magnesium zirconate (space group No. 161) by first-order quasi-harmonic phonons in HSE06 (with r²SCAN's k-mesh correction) => lowest thermal expansion in any direction at 300 K by HSE06 7.4 10⁻⁶/K, highest thermal expansion in any direction at 300 K by HSE06 9.2 10⁻⁶/K